First-principles data

## LaHS (P63/mmc), (10-12) surface
DFT (r2SCAN) results
surface energy: 1.0 J/m²

## Na2PdSe2 (Cmc21), (001) surface
DFT (r2SCAN) results
surface energy: 0.2 J/m²

## Sb8Se3 (R-3m), (01-15) surface
r2SCAN+rVV10 results
surface energy: 0.5 J/m²

## pyrochlore Y2Ge2O7 (111) surface
DFT (r2SCAN) results
remark: may be polar
surface energy: 1.8 J/m²

## orthorhombic MgAl2GeN4 (010) surface (Pmn2_1)
DFT (r2SCAN) results
surface energy: 2.0 J/m²

## tetragonal BaAl3Si (110) surface (I4mm)
DFT (r2SCAN) results
surface energy: 0.8 J/m²

## chalcopyrite ZnGeSb2 (I-42d), (213) surface
r2SCAN+rVV10 results
remark: may be polar
surface energy: 0.8 J/m²

## monoclinic Sr2SiS4 (11-2) surface (P2_1/m)
DFT (r2SCAN) results
surface energy: 0.4 J/m²

## tetragonal Sc3TaRu4 (213) surface (I4/mmm)
DFT (r2SCAN) results
surface energy: 2.5 J/m²

## mullite-type Al5O6(BO3), (021)-oriented surface
DFT (r2SCAN) results
remark: may be polar
surface energy: 1.4 J/m²

## MnGa2Se4 (I-4), (101) surface
r2SCAN+rVV10 results
remark: may be polar
surface energy: 0.7 J/m²

## orthorhombic Sc5Si6 (151) surface (Cmmm)
DFT (r2SCAN) results
surface energy: 1.2 J/m²